First-principles data

When lithium incorporated on the gallium sublattice in beta-Ga₂O₃ (space group C2/m, No. 12) (fourfold-coordinated (tetrahedral) Ga site, net charge -2) is calculated with r²SCAN, the on-site spring constant k_min of lithium in the most compliant direction is 5.3 eV/Å², the middle eigenvalue of the on-site force-constant matrix of Li is 6.0 eV/Å² and the largest eigenvalue of the on-site force-constant matrix of Li is 8.0 eV/Å².